Calculated properties

Q: What does PBEsol ΔSCF on r2SCAN+rVV10 geometries give for a surface Mo atom (bonded to O and 10 Mo, and to As of the adsorbate; 1.1 Å below the adsorbate-free surface's top heavy atom) beside intact adsorbed AsH3 on O(2×1)/Mo(110) with threefold-hollow adsorption at θ_O = 0.5 (coverage 0.89 per nm²) (remark: its lab check passed, but had no case like this; at best metastable, as a reacted form is lower)?
A: The Mo 3d5/2 binding energy (referenced to the Fermi level, calibrated to one measured line) is 227.93 eV and the Mo 3d5/2 BE shift from the substrate signal is 0.04 eV.